DFT results

Cr4SnS8 (F-43m, #216), ++−− spin pattern | PBEsol | mean NN distance: 2.366 angstrom
SrCaS2O8 (R-3, #148), under uniaxial strain of +1.6% in the [0001] direction, other dimensions fixed | HSE06 | mean NN distance: 1.659 angstrom | shortest O–neighbor distance in the first coordination shell: 1.468 angstrom | distance from oxygen to the furthest atom in its first coordination sphere: 1.468 angstrom
hexagonal molybdenum(IV) telluride, [11-20]–[0001] shear strain: +1.5% | r2SCAN+rVV10 | mean NN distance: 2.719 angstrom | shortest Mo–neighbor distance in the first coordination shell: 2.719 angstrom | distance from molybdenum to the furthest atom in its first coordination sphere: 2.722 angstrom
LuCu6N8 (Fm-3m, #225), at the lattice parameters of LuCu6O8 | r²SCAN | mean NN distance: 1.928 angstrom | mean N-site bond distance (CN = 3): 1.899 angstrom
Ir5Ag (P4/mmm), on the lattice of Ir5Cu | r²SCAN | mean NN distance: 2.648 angstrom | mean Ag-site bond distance (CN = 12): 2.748 angstrom
cubic SrTiO3 (Pm-3m), +2.4% biaxial strain in the (111) plane, other dimensions held | PBEsol | mean NN distance: 2.136 angstrom | shortest Ti–neighbor distance in the first coordination shell: 1.977 angstrom | distance from titanium to the furthest atom in its first coordination sphere: 1.977 angstrom
YSc4GaN6 (P2/m, #10), under uniaxial strain of +4.5% in the [100] direction, other dimensions fixed | r²SCAN | mean NN distance: 2.245 angstrom | shortest N–neighbor distance in the first coordination shell: 2.212 angstrom | distance from nitrogen to the furthest atom in its first coordination sphere: 2.469 angstrom
Ta7Cr (I4/mmm, #139), at the lattice parameters of V7Cr | r²SCAN | mean NN distance: 2.545 angstrom | average distance from the Ta site to the atoms in its nearest-neighbour shell: 2.686 angstrom
ZnNiO2 (R3m, #160), up-down-up-down spin configuration | PBEsol | mean NN distance: 1.939 angstrom
TiCr2VC2 (P63/mmc, #194), at the lattice parameters of TiCr2AlC2 | PBEsol | mean NN distance: 2.094 angstrom | mean V-site bond distance (CN = 12): 2.772 angstrom
tungsten digermanide (WGe2) (Fddd, #70), at the lattice parameters of TiGe2 | PBEsol | mean NN distance: 2.610 angstrom | mean W-site bond distance (CN = 10): 2.765 angstrom
V5RhIn2 (P-4m2, #115), [100]–[001] shear strain: +3% | r²SCAN | mean NN distance: 2.513 angstrom | shortest Rh–neighbor distance in the first coordination shell: 2.491 angstrom | distance from rhodium to the furthest atom in its first coordination sphere: 3.085 angstrom
NbMoMgC (P-3m1, #164), at the lattice parameters of NbMoInC | r²SCAN | mean NN distance: 2.349 angstrom | mean Mg-site bond distance (CN = 12): 3.079 angstrom
In2Te (Fmm2, #42), [100]–[010] shear strain: +5.4% | r²SCAN | mean NN distance: 3.081 angstrom | shortest In–neighbor distance in the first coordination shell: 3.081 angstrom
H4MnSb3NS6 (R3), on the lattice of H4MnAs3NS6 | HSE06 | mean NN distance: 1.947 angstrom | mean Sb-site bond distance (CN = 3): 2.446 angstrom
Mn2GeCl6 (C2/m, #12), ++−− spin pattern | rVV10 | mean NN distance: 2.566 angstrom
Sr2CaNP (Imma, #74), at the lattice parameters of Sr2CaNAs | PBEsol | mean NN distance: 2.574 angstrom | mean P-site bond distance (CN = 11): 3.440 angstrom
HfRhCuZn (I-4m2, #119), at the lattice parameters of HfRhPtZn | r²SCAN | mean NN distance: 2.748 angstrom | mean Cu-site bond distance (CN = 12): 2.809 angstrom
Zr2BiN (P63/mmc, #194), at the lattice parameters of Zr2InN | r²SCAN | mean NN distance: 2.485 angstrom | mean Bi-site bond distance (CN = 12): 3.209 angstrom
SnInBiTe4, sheet, +3% uniaxial strain along the shortest lattice vector, other dimensions fixed | PBEsol | mean NN distance: 2.955 angstrom | height difference Δz between the highest and lowest atoms: 10.70 angstrom | shortest Bi–neighbor distance in the first coordination shell: 2.993 angstrom | distance from bismuth to the furthest atom in its first coordination sphere: 3.263 angstrom
TiMo3S6Te2 (P3m1), +1.6% biaxial strain in the (0001) plane, other dimensions held | r2SCAN+D3(BJ) | mean NN distance: 2.479 angstrom | shortest Te–neighbor distance in the first coordination shell: 2.710 angstrom | distance from tellurium to the furthest atom in its first coordination sphere: 2.714 angstrom
Ag2FeSiS4 (Pc), spins 90° spiral | PBEsol | mean NN distance: 2.244 angstrom
Au3Mg (I4/mmm, #139), under uniaxial strain of +2% in the [001] direction, other dimensions fixed | r²SCAN | mean NN distance: 2.896 angstrom | shortest Mg–neighbor distance in the first coordination shell: 2.896 angstrom | distance from magnesium to the furthest atom in its first coordination sphere: 2.937 angstrom
wurtzite cadmium(II) selenide, [0001]–[11-20] shear strain: +4.5% | HSE06 | mean NN distance: 2.655 angstrom | shortest Se–neighbor distance in the first coordination shell: 2.655 angstrom | distance from selenium to the furthest atom in its first coordination sphere: 2.666 angstrom
lead(II) telluride (PbTe) (Fm-3m, #225), at the lattice parameters of InTe | PBEsol | mean NN distance: 3.080 angstrom | mean Pb-site bond distance (CN = 6): 3.080 angstrom
CaLaPd2As2 (P-3m1, #164), at the lattice parameters of BaLaPd2As2 | PBEsol | mean NN distance: 2.764 angstrom | mean Ca-site bond distance (CN = 12): 3.332 angstrom
Fe7SnAl4 (P-3m1, #164), at the lattice parameters of Fe7GaAl4 | r²SCAN | mean NN distance: 2.428 angstrom | mean Sn-site bond distance (CN = 14): 2.752 angstrom
InGa2AlP2N2 (P2, #3), under uniaxial strain of +2% in the [010] direction, other dimensions fixed | r²SCAN | mean NN distance: 2.117 angstrom | shortest P–neighbor distance in the first coordination shell: 2.308 angstrom | distance from phosphorus to the furthest atom in its first coordination sphere: 2.444 angstrom
Ir2Ag3Cu2 (C2/m, #12), at the lattice parameters of Co2Ag3Cu2 | PBEsol | mean NN distance: 2.554 angstrom | average distance from the Ir site to the atoms in its nearest-neighbour shell: 2.447 angstrom
In5SnBi2AsTe (P1, #1), at the lattice parameters of In5SnSb2AsTe | r²SCAN | mean NN distance: 2.739 angstrom | mean Bi-site bond distance (CN = 4): 2.885 angstrom
Co2Ni3PtGe6 (Pm, #6), at the lattice parameters of Co2Ni3PtSi6 | r²SCAN | mean NN distance: 2.330 angstrom | average distance from the Ge site to the atoms in its nearest-neighbour shell: 2.495 angstrom
Hf4CoP (P4/mcc), -2.25% uniaxial strain along [001], other dimensions held | r²SCAN | mean NN distance: 2.646 angstrom | shortest Hf–neighbor distance in the first coordination shell: 2.657 angstrom | distance from hafnium to the furthest atom in its first coordination sphere: 3.395 angstrom